compound, symmetry, case, functional, cell volume per atom [Å³ per atom]
trigonal V6Ta3C6F, "P-31m, #162", treated as non-magnetic, r²SCAN, 10.8
rhombohedral RuTa8, "R-3, #148", -, r2SCAN+rVV10, 17.3
YMgNi4, F-43m, -, r²SCAN, 13.9
rhombohedral MoCa3O6, "R-3, #148", -, r2SCAN+rVV10, 13.7